First-principles data

| formula | space group | system | functional | remark | density of states within about 0.4 eV of the Fermi energy [states/eV per atom] |
|---|---|---|---|---|---|
| In3Te4 | R-3m | indium-site tin (Sn_In) (site 1 of 2), substituted fraction x = 1/12 | LDA | doubtful | 0.265 |
| TiPt2SSe5 | P3m1 | sulfur-site iodine (I_S), substituted fraction x = 1/4 | rev-vdW-DF2 | - | 0.385 |